Simulation summary

The band of the symmetric Si-C stretch of CH3 bonded to Si (mixed with the symmetric Si-O stretch of O bonded to two Si; rock of CH3 bonded to Si; one mode per cell) at the reacting site after the step O-H* + SiMe3(NMe2) → O-SiMe3* + HNMe2 on (OH + H)/Si(100)-(2×1) with one pair on every dimer and all pairs oriented alike along the row (lateral cell size 1.2 nm²) was studied in PBEsol (remark: the product may have lower forms), where its mean internuclear distance r of the bonds taking part in the stretch equals 1.866 angstrom.
The band of the antisymmetric C-H stretch of CH3 bonded to N (the lower in wavenumber of 2 such; 5 modes per cell) at the reacting site after the step O-H* + HfCp(NMe2)3 → O-Hf(C5H5)(NMe2)2* + HNMe2 on OH-terminated α-cristobalite SiO2(101) with 4.9 single Si-OH groups per nm² (lateral cell size 1.6 nm²) was studied in rev-vdW-DF2 (remark: the product may have lower forms), where its mean internuclear distance r of the bonds taking part in the stretch equals 1.108 angstrom.